Simulation summary

With LDA, we obtain for the (001) surface of rock-salt YS in Fm-3m (10.9 Å film) a surface energy of 0.85 J/m². Calculations on orthorhombic HgGeSe (110) in Pmn21 (16.6 Å film) with LDA (remark: doubtful: it includes the strain energy of another functional's geometry) yield a surface energy of 0.33 J/m². Calculations on a neutral S-on-P antisite in TlPS3 in Immm (40-atom cell) with HISS yield a computed maximum gap around the Fermi energy of 1.448 eV, a computed E_gap (HOMO-LUMO) of 1.409 eV, a total spin moment ms of the cell of 1 μ_B and a highest spin magnetic moment among all atomic sites of 0.223 μ_B. With HSE06, we obtain for hexagonal Co3Ti2Si in P63/mmc a computed band gap of 0.00 eV. With r2SCAN+D3(BJ)+SOC, we obtain for rhombohedral AlBiO3 a computed maximum gap around the Fermi energy of 3.068 eV and a computed E_gap (HOMO-LUMO) of 3.068 eV. Calculations on V_Nb[0] in cubic NbAlMg4O8 in F-43m (56-atom cell, from the pure elements) with r2SCAN+rVV10 yield an E_form of 18.28 eV. With optB86b-vdW, we obtain for Mg_Zn in rhombohedral ZnV7 in R-3m (1 in 4) a density of states N(E) averaged over approximately EF ± 0.4 eV of 1.257 states/eV per atom. With HSE06, we obtain for Zr_La in rhombohedral Sc3LaO6 in R3 (1 in 4) a computed maximum gap around the Fermi energy of 4.370 eV, a computed E_gap (HOMO-LUMO) of 1.483 eV, a total spin moment ms of the cell of 1 μ_B and a highest spin magnetic moment among all atomic sites of 0.496 μ_B.